DFT results

DFT-r2SCAN gives WC (tungsten carbide) in P-6m2 (WC-type, [0001] tension under a constant hydrostatic tensile stress of 2 GPa, other stress components relaxed, stress and strain relative to the hydrostatic state) (remark: past the first instability in r2SCAN) a strain enthalpy at 12.5% tensile strain of 370.9 meV atom⁻¹, a strain enthalpy at 15% tensile strain of 508.4 meV atom⁻¹, a strain enthalpy at 17.5% tensile strain of 658.6 meV atom⁻¹, a strain enthalpy at 20% tensile strain of 818.1 meV atom⁻¹, a strain enthalpy at 22.5% tensile strain of 982.9 meV atom⁻¹ and a strain enthalpy at 25% tensile strain of 1149.7 meV atom⁻¹.
DFT-r2SCAN gives TaAl3 (tantalum trialuminide) in I4/mmm (D022 structure, uniaxial tension along [001] at a constant hydrostatic pressure of 8 GPa, all other stress components relaxed, stress and strain measured from the hydrostatic state) (remark: past the first instability in r2SCAN) a strain enthalpy at 32.5% tensile strain of 896.3 meV atom⁻¹.